Calculated properties

Q: What does r2SCAN give for the Sr3CuRhO6 (11-1) surface (space group C2/c)?
A: The surface formation energy is 1.0 J/m².

Q: What does r2SCAN give for the Mg7In5 (20-1) surface (space group C2/m)?
A: The surface formation energy is 0.6 J/m².

Q: What does r2SCAN give for the (211) surface of LiY2AlO (space group P4/mmm)?
A: The surface formation energy is 1.3 J/m².

Task: estimate the r2SCAN result for the FeCo4Ga (11-20) surface (space group P3m1).
Answer: surface formation energy 2.2 J/m²